Simulation summary

Crystal  Space group  Functional  Result
monoclinic Cr2V4Si3C3  C2/c  DFT (r2SCAN)  nearest neighbours (Cr–C) 1.99 Å; nearest neighbours (V–C) 2.02 Å; nearest neighbours (Cr–Si) 2.47 Å
hexagonal Zn3Ir2NiZr3  P-62m  DFT (r2SCAN)  nearest neighbours (Ni–Zn) 2.45 Å; nearest neighbours (Ir–Zn) 2.71 Å; nearest neighbours (Zr–Ir) 2.75 Å
trigonal MgYRbBr6  P-31c  r2SCAN+rVV10  nearest neighbours (Mg–Br) 2.68 Å; nearest neighbours (Y–Br) 2.79 Å; nearest neighbours (Rb–Br) 3.37 Å
Ba3CaAg2  C2/m  DFT (r2SCAN)  nearest neighbours (Ag–Ag) 2.91 Å; nearest neighbours (Ca–Ag) 3.21 Å; nearest neighbours (Ba–Ag) 3.36 Å
orthorhombic Ag2CsBr2Cl  Cmcm  r2SCAN+rVV10  nearest neighbours (Ag–Br) 2.64 Å; nearest neighbours (Ag–Cl) 2.70 Å; nearest neighbours (Cs–Br) 3.65 Å
rhombohedral holmium  R-3m  DFT (r2SCAN)  nearest neighbours (Ho–Ho) 3.51 Å
orthorhombic NpLi5N4  Immm  DFT (r2SCAN)  nearest neighbours (Li–N) 1.97 Å; nearest neighbours (Np–N) 2.01 Å
orthorhombic AgLaBaS3  Pnma  r2SCAN+rVV10  nearest neighbours (Ag–S) 2.49 Å; nearest neighbours (La–S) 2.93 Å; nearest neighbours (Ba–S) 3.12 Å
AgInSnSe4  I-4  r2SCAN+rVV10  nearest neighbours (Sn–Se) 2.55 Å; nearest neighbours (In–Se) 2.61 Å; nearest neighbours (Ag–Se) 2.65 Å
orthorhombic AuSrBaGeSi2  Fmmm  DFT (r2SCAN)  nearest neighbours (Si–Si) 2.40 Å; nearest neighbours (Ge–Si) 2.45 Å; nearest neighbours (Au–Si) 2.46 Å; nearest neighbours (Ba–Ge) 3.40 Å; nearest neighbours (Sr–Si) 3.48 Å
monoclinic UCeBa2S6  P2_1/c  r2SCAN+rVV10  nearest neighbours (U–S) 2.61 Å; nearest neighbours (Ce–S) 2.78 Å; nearest neighbours (Ba–S) 3.14 Å
CoFeRhSe4  P4122  DFT (r2SCAN)  nearest neighbours (Co–Se) 2.39 Å; nearest neighbours (Fe–Se) 2.42 Å; nearest neighbours (Rh–Se) 2.48 Å